Simulation summary

Bi substituting for S (site 8 of 8) in Cd3HgS4 (P1) (1 in 16) was studied in r²SCAN+D3(BJ)-ATM (remark: doubtful), where its net spin magnetisation per cell equals 0.333 Bohr magnetons and its max. atomic spin moment m<sub>s</sub> equals 0.083 Bohr magnetons.
A Pb<sub>Ge</sub> center (site 1 of 3) in tetragonal La<sub>2</sub>Cu<sub>3</sub>GaGe<sub>4</sub> (P-4m2) (1 out of 16) was studied in SOGGA (remark: doubtful: it includes the strain energy of another functional's geometry), where its ΔE<sub>sub</sub> equals 1.17 eV.
monoclinic Sr<sub>3</sub>IrO<sub>6</sub> (P2<sub>1</sub>/c) was studied in SOGGA (remark: not the ground state), where its max. atomic spin moment m<sub>s</sub> equals 1.539 Bohr magnetons.
The (10-10) surface plane of hexagonal ScZn<sub>2</sub> (P6<sub>3</sub>/mmc) (4.5 Å thick) was studied in GGA-PBEsol, where its mean density of states in a window of roughly ±0.2 eV centred on E<sub>F</sub> equals 1.127 states/eV per atom.
Within DD-r²SCANH, AgCN4H4 (P-1) is found to have a calculated widest DOS gap near the Fermi level E<sub>F</sub> of 5.312 eV and a calculated electronic gap between occupied and empty levels of 5.312 eV.
A neutral Hg<sub>Sn</sub> center in triclinic Cs<sub>2</sub>SnHg<sub>2</sub>Te<sub>4</sub> (P-1) (36-atom simulation cell) was studied in r²SCAN, where its calculated widest DOS gap near the Fermi level E<sub>F</sub> equals 0.683 eV and its calculated electronic gap between occupied and empty levels equals 0.683 eV.
Within HSE, Re substituting for S (site 1 of 3) in V5S8 (C2/m) (1 in 16) (remark: doubtful) is found to have a calculated widest DOS gap near the Fermi level E<sub>F</sub> of 0.297 eV, a calculated electronic gap between occupied and empty levels of 0.297 eV, a net spin magnetisation per cell of 9 Bohr magnetons and a max. atomic spin moment m<sub>s</sub> of 1.876 Bohr magnetons.
Within HSE, the (11-20) surface plane of rhombohedral SrMgAuAg (R3m) (14.0 Å thick) is found to have a calculated bandgap of 0.00 eV.
Within GGA-PBEsol, the (010) surface plane of orthorhombic Mg<sub>2</sub>Cd<sub>3</sub>Se<sub>2</sub>Te<sub>3</sub> (Imm2) (6.7 Å thick) is found to have an electron affinity (EA) of 3.97 eV.
Within HSE, trigonal BaAlP<sub>2</sub>O<sub>8</sub> (P-3m1) is found to have a mean density of states in a window of roughly ±0.4 eV centred on E<sub>F</sub> of 0.434 states/eV per atom.
The (10-10) surface of NbMnAs (P-62m) (16.7 Å film) was studied in r²SCAN (remark: not the ground state; doubtful), where its surface energy γ equals 1.38 J/m².
Within GGA-PBEsol, rhombohedral LaAuCu<sub>2</sub> (R3m) is found to have a B<sub>0</sub> of 91 GPa.